## the 180° domain wall on (11-20) in wurtzite GaN, the armchair inversion boundary, at +1% biaxial strain across the polar axis
HSE06 on r2SCAN+rVV10 geometries results
remark: not checked against measurements; small changes of the gap are unreliable
calculated band gap (of a single domain, on the supercell's k-mesh): 3.10 eV
calculated band gap (with the walls, on the supercell's k-mesh): 3.08 eV
valence band edge relative to a single domain's: 0.05 eV
conduction band edge relative to a single domain's: 0.03 eV